compound & case & method & remark & result \\
\hline
amorphous indium zinc oxide with an atomic In:Zn ratio of 1:1 & Zn atom (neighbours O at 1.90, 1.94 and 2.00 Å; H at 1.69 Å; nearest metal Zn at 2.88 Å; 1.69 Å from the defect) at an O vacancy holding one H (charge +1; as H on metal; the missing O was bonded to 3 In and 1 Zn; nearest metals Zn at 1.9 Å, In at 2.2 Å, In at 2.6 Å, In at 2.7 Å and Zn at 2.7 Å) & r2SCAN ΔSCF & not checked against measurements; a learned potential made the glass; without the cell's charged background, about 0.2 eV higher per unit of positive charge & ΔBE(Zn 2p) relative to the Zn mean in the defect-free film 0.30 eV \\
amorphous indium gallium zinc oxide with an atomic ratio of In:Ga:Zn = 3:1:2 & Zn atom (neighbours O at 1.89, 1.99, 2.02 and 2.06 Å; nearest metal Zn at 2.90 Å), defect-free, quenched sample 1 & r2SCAN ΔSCF & not checked against measurements; a learned potential made the glass & ΔBE(Zn 2p) relative to the Zn mean in the defect-free film 0.19 eV \\
amorphous InGaZnO$_4$ & Zn atom (neighbours O at 1.94, 2.00 and 2.00 Å; H at 1.61 Å; nearest metal Ga at 2.81 Å; 1.61 Å from the defect) at an O vacancy holding one H (charge -1; as H on metal; the missing O was bonded to 1 In, 1 Ga and 1 Zn; nearest metals In at 1.6 Å, Ga at 1.7 Å, Zn at 2.5 Å, Zn at 2.7 Å and Ga at 3.7 Å) & HSE06 ΔSCF on r2SCAN geometries & not checked against measurements; a learned potential made the glass; metals trap two of the electrons, and in HSE06 such forms are almost never as stable as charge +1; without the cell's charged background, about 0.2 eV higher per unit of positive charge & ΔBE(Zn 2p) relative to the Zn mean in the defect-free film 0.26 eV \\
amorphous gallium zinc oxide with an atomic Ga:Zn ratio of 1:5 & metal with a share of the trapped electrons at interstitial H (charge -1; with two electrons trapped on metals) & HSE06 ΔSCF on r2SCAN geometries & not checked against measurements; a learned potential made the glass; without the cell's charged background, about 0.2 eV higher per unit of positive charge; some sites may ionize in a larger cell; most sites include a lasting rearrangement of the glass; most sites are probably less stable than at charge +1 & Zn 2p core-level shift (CLS) averaged over 12 Zn sites and referenced to the mean Zn binding energy in the defect-free film -0.26 eV; Zn 2p XPS binding-energy shift from the element's average in the defect-free film (lowest of 12 sites occupied by Zn) -1.08 eV; Zn 2p binding energy minus its mean over Zn atoms in the defect-free film, highest of 12 sites where the atom in question is Zn 0.15 eV; Zn 2p BE shift vs. the defect-free film's Zn mean (average of the 3 sites with 2 O as bonded neighbors) 0.13 eV; Zn 2p BE shift vs. the defect-free film's Zn mean (average of the 9 sites with 3 O as bonded neighbors) -0.39 eV \\
amorphous indium gallium zinc oxide with an atomic ratio of In:Ga:Zn = 1:1:2 & Zn atom (neighbours O at 1.89, 1.94, 2.03 and 2.22 Å; nearest metal Ga at 3.22 Å; 2.47 Å from the defect) at interstitial H (charge +1; as a hydroxyl; nearest metals In at 2.5 Å, Zn at 2.5 Å, Zn at 2.5 Å, Ga at 2.9 Å and In at 3.2 Å) & r2SCAN ΔSCF & not checked against measurements; a learned potential made the glass; without the cell's charged background, about 0.2 eV higher per unit of positive charge & ΔBE(Zn 2p) relative to the Zn mean in the defect-free film 0.59 eV \\
B4 zinc oxide & Nb$_{Zn}$, charge +3, atom: Zn with 3 O at 1.90 Å, 5.4 Å from the defect & r2SCAN ΔSCF & such values missed their lab check, which had only other elements & Zn 2p core-level shift relative to the perfect crystal 1.65 eV; initial-state component of the zinc 2p XPS chemical shift, referenced to the defect-free host 1.82 eV; final-state contribution to the Zn 2p core-level shift relative to the perfect crystal -0.17 eV \\
amorphous indium gallium zinc oxide with an atomic ratio of In:Ga:Zn = 1:2:1 & Zn atom (neighbours O at 1.94, 2.05, 2.07, 2.09 and 2.13 Å; nearest metal Ga at 2.83 Å), defect-free, quenched sample 2 & HSE06 ΔSCF on r2SCAN geometries & not checked against measurements; a learned potential made the glass & ΔBE(Zn 2p) relative to the Zn mean in the defect-free film -0.14 eV \\
amorphous In-Zn oxide (In:Zn = 1:5) & Zn atom (with a share of the trapped electrons; neighbours O at 2.01, 2.05 and 2.21 Å; nearest metal Zn at 2.68 Å; 2.54 Å from the defect) at interstitial H (charge -1; as a hydroxyl; nearest metals In at 2.3 Å, Zn at 2.4 Å, Zn at 2.5 Å, Zn at 2.5 Å and Zn at 2.6 Å) & HSE06 ΔSCF on r2SCAN geometries & not checked against measurements; a learned potential made the glass; metals trap two of the electrons, and in HSE06 such forms are almost never as stable as charge +1; without the cell's charged background, about 0.2 eV higher per unit of positive charge & ΔBE(Zn 2p) relative to the Zn mean in the defect-free film 0.50 eV \\
amorphous indium gallium zinc oxide with an atomic ratio of In:Ga:Zn = 2:1:1 & metal atom (of those within 4 Å) whose 1s level changes most at an O vacancy (charge +2) & LAK ΔSCF on r2SCAN geometries & not checked against measurements; a learned potential made the glass; without the cell's charged background, about 0.2 eV higher per unit of positive charge; some sites aren't minima in HSE06; most sites include a lasting rearrangement of the glass & Zn 2p core-level shift (CLS) averaged over 9 Zn sites and referenced to the mean Zn binding energy in the defect-free film 0.31 eV; Zn 2p XPS binding-energy shift from the element's average in the defect-free film (lowest of 9 sites occupied by Zn) 0.10 eV; Zn 2p binding energy minus its mean over Zn atoms in the defect-free film, highest of 9 sites where the atom in question is Zn 0.59 eV \\
amorphous In-Zn oxide (In:Zn = 1:3) & Zn atom (neighbours O at 1.84, 1.89 and 1.97 Å; nearest metal Zn at 2.80 Å; 2.35 Å from the defect) at an O vacancy (charge +2; the missing O was bonded to 2 In and 1 Zn; nearest metals In at 2.3 Å, Zn at 2.3 Å, In at 2.7 Å, Zn at 2.8 Å and Zn at 2.9 Å) & LAK ΔSCF on r2SCAN geometries & not checked against measurements; a learned potential made the glass; without the cell's charged background, about 0.2 eV higher per unit of positive charge & ΔBE(Zn 2p) relative to the Zn mean in the defect-free film 0.62 eV \\
amorphous indium gallium zinc oxide with an atomic ratio of In:Ga:Zn = 1:1:4 & Zn atom (with a share of the trapped electrons; neighbours O at 1.99, 1.99 and 2.17 Å; nearest metal Ga at 2.51 Å; 1.54 Å from the defect) at an O vacancy (charge 0; the missing O was bonded to 1 Ga and 2 Zn; nearest metals Zn at 1.5 Å, Ga at 1.6 Å, Zn at 1.8 Å, Zn at 3.4 Å and In at 3.6 Å) & HSE06 ΔSCF on r2SCAN geometries & not checked against measurements; a learned potential made the glass & ΔBE(Zn 2p) relative to the Zn mean in the defect-free film 0.10 eV \\
amorphous indium gallium zinc oxide with an atomic ratio of In:Ga:Zn = 2:1:2 & Zn atom (with a share of the trapped electrons; neighbours O at 1.94, 1.98 and 2.21 Å; nearest metal In at 2.71 Å; 4.77 Å from the defect) at interstitial H (charge -1; as a hydroxyl; nearest metals In at 2.6 Å, Zn at 2.7 Å, In at 2.7 Å, In at 2.7 Å and In at 2.8 Å) & r2SCAN ΔSCF & not checked against measurements; a learned potential made the glass; it may ionize in a larger cell; metals trap two of the electrons, and in HSE06 such forms are almost never as stable as charge +1; includes a lasting rearrangement of the glass; without the cell's charged background, about 0.2 eV higher per unit of positive charge & ΔBE(Zn 2p) relative to the Zn mean in the defect-free film -0.37 eV \\
amorphous indium gallium zinc oxide with an atomic ratio of In:Ga:Zn = 5:1:3 & Zn atom (neighbours O at 1.89, 1.90 and 1.90 Å; nearest metal Zn at 3.06 Å; 2.28 Å from the defect) at an O vacancy (charge +2; the missing O was bonded to 2 In and 2 Zn; nearest metals Zn at 2.3 Å, In at 2.6 Å, Zn at 2.8 Å, In at 2.8 Å and Ga at 3.1 Å) & HSE06 ΔSCF on r2SCAN geometries & not checked against measurements; a learned potential made the glass; includes a lasting rearrangement of the glass; without the cell's charged background, about 0.2 eV higher per unit of positive charge & ΔBE(Zn 2p) relative to the Zn mean in the defect-free film 1.30 eV \\
amorphous In-Ga-Zn oxide (In:Ga:Zn = 2:1:3) & Zn atom (neighbours O at 1.93, 1.99, 2.14 and 2.36 Å; H at 1.77 Å; nearest metal Zn at 2.88 Å; 1.77 Å from the defect) at an O vacancy holding one H (charge +1; as H on metal; the missing O was bonded to 2 In and 1 Zn; nearest metals Zn at 1.8 Å, In at 2.0 Å, In at 2.3 Å, In at 3.3 Å and Zn at 3.5 Å) & LAK ΔSCF on r2SCAN geometries & not checked against measurements; a learned potential made the glass; without the cell's charged background, about 0.2 eV higher per unit of positive charge & ΔBE(Zn 2p) relative to the Zn mean in the defect-free film 0.32 eV \\
amorphous indium zinc oxide with an atomic In:Zn ratio of 1:2 & Zn atom (with a share of the trapped electrons; neighbours O at 1.95, 2.03 and 2.06 Å; nearest metal In at 2.62 Å; 2.6 Å from the defect) at interstitial H (charge -1; as a hydroxyl; nearest metals Zn at 2.5 Å, Zn at 2.5 Å, Zn at 2.6 Å, Zn at 2.6 Å and In at 2.7 Å) & LAK ΔSCF on r2SCAN geometries & not checked against measurements; a learned potential made the glass; it may ionize in a larger cell; metals trap two of the electrons, and in HSE06 such forms are almost never as stable as charge +1; without the cell's charged background, about 0.2 eV higher per unit of positive charge & ΔBE(Zn 2p) relative to the Zn mean in the defect-free film -0.04 eV \\
amorphous gallium zinc oxide with an atomic Ga:Zn ratio of 5:1 & Zn atom (neighbours O at 2.01, 2.01 and 2.15 Å; H at 1.68 Å; nearest metal Ga at 3.06 Å; 1.68 Å from the defect) at interstitial H (charge -1; as H on metal; nearest metals Zn at 1.7 Å, Ga at 1.7 Å, Zn at 3.1 Å, Ga at 3.2 Å and Zn at 3.2 Å) & LAK ΔSCF on r2SCAN geometries & not checked against measurements; a learned potential made the glass; usually not the lowest form at this charge; includes a lasting rearrangement of the glass; without the cell's charged background, about 0.2 eV higher per unit of positive charge & ΔBE(Zn 2p) relative to the Zn mean in the defect-free film 0.63 eV \\
amorphous gallium zinc oxide with an atomic Ga:Zn ratio of 1:1 & Zn atom (with a share of the trapped electrons; neighbours O at 2.02, 2.03 and 2.47 Å; nearest metal Zn at 2.41 Å; 2.78 Å from the defect) at interstitial H (charge -1; as a hydroxyl; nearest metals Ga at 2.5 Å, Ga at 2.5 Å, Zn at 2.5 Å, Zn at 2.6 Å and Zn at 2.8 Å) & LAK ΔSCF on r2SCAN geometries & not checked against measurements; a learned potential made the glass; metals trap two of the electrons, and in HSE06 such forms are almost never as stable as charge +1; without the cell's charged background, about 0.2 eV higher per unit of positive charge & ΔBE(Zn 2p) relative to the Zn mean in the defect-free film -0.14 eV \\
a-Al$_2$O$_3$/ZnO(11$\bar{2}$0) & Zn atom (bonded to 4 O at 1.97 to 1.98 Å; 5.6 Å into the ZnO from the interface) in a stack & r2SCAN ΔSCF on HSE06 geometries & atoms' shifts narrowly missed their lab check; one small model of the interface & E$_B$ − ⟨E$_B$⟩ for Zn 2p (average taken inside the ZnO) 0.00 eV \\